First-principles data

| Crystal | Space group | Case | Method | Remark | Result |
|---|---|---|---|---|---|
| Sb4STe5 | - | neutral Te vacancy (site 5 of 5) in a sheet, 20-atom cell | hybrid DFT (HSE06) | doubtful | electron affinity 4.38 eV |
| LaNi4B | P6/mmm | - | HSE12s | - | density of states within about 0.4 eV of the Fermi level 0.340 states/eV per atom |
| MnPtF6 | R-3 | - | HSE12s | not the ground state | theoretical band gap 3.34 eV |
| VZn7 | Fm-3m | neutral vacant Zn site (next to 2 V and 10 Zn), 32-atom cell | HISS | - | density of states within about 0.4 eV of the Fermi level 0.290 states/eV per atom; spin polarisation near the Fermi level -12.36 %; net spin moment of the cell 11.6 μB; largest spin moment on one atom 2.712 μB |
| Cs2LiBiCl6 | Fm-3m | Bi-site Zr, 1 in 4 | DD-RSH-CAM | doubtful | theoretical widest gap near the Fermi level 3.090 eV |
| Mg3Zr | P4/mmm | neutral interstitial H, 32-atom cell | DFT (r2SCAN) | - | largest shift of a host atom 0.081 Å |
| Hf2TeS3Cl4 | Cm | - | r2SCAN+D3(BJ) | - | electron effective mass 0.87 electron masses |
| InCrGaF6 | C2 | neutral H interstitial, 27-atom cell, from the pure elements | hybrid DFT (HSE06) | - | formation energy 0.86 eV |